Formula; Space group; System; Method; Result
HfSnO₄; #119; -; r2SCAN; "Fröhlich coupling constant α for electrons 1.44; electron polaron binding energy 117 meV; electron-polaron mass m_pol 0.58 m_e; hole Fröhlich parameter αh 3.57; E_bind of the hole polaron 298 meV; hole polaron effective mass 6.0 m_e"
GaTeCl; #58; at 300 kelvin; r²SCAN+rVV10; "median mean free path of heat-carrying phonons 22 nm; median group speed of heat-conducting phonon modes 1.6 km s⁻¹; κ-weighted median phonon relaxation time 12 ps"